Simulation summary

hexagonal AgRbSe (P6₃/mmc) was studied in LDA+SOC, where its computed bandgap energy equals 0.00 eV.

Within DFT (r2SCAN), CoAuBi3 (P21/m) (-1% biaxial strain in the (001) plane) is found to have a computed bandgap energy of 0.00 eV.